Calculations on heavily Ti-doped α-Ga2O3 (R-3c), [Ti] = 6.5×10²⁰ cm⁻³ (1.56% of Ga sites) (neutral-dopant supercell, cell held at the pristine r2SCAN lattice, point symmetry 1 at the site, spin-orbit coupling omitted) with LAK on r2SCAN geometries (remark: not checked against measurements; another form is close in energy, and other methods may prefer it) yield a mean energy of the lowest minority-spin Ti d level in the conduction band above the valence band edge of 5.58 eV, an E_d,min − E_V for the lowest minority-spin Ti d level in the conduction band of 5.53 eV, an upper edge of the lowest minority-spin Ti d band in the conduction band, above the VBM of 5.64 eV, a filling of the lowest minority-spin Ti d level in the conduction band of 0.0 % and a Ti contribution to the lowest Ti d level in the conduction band, minority-spin channel of 83 %.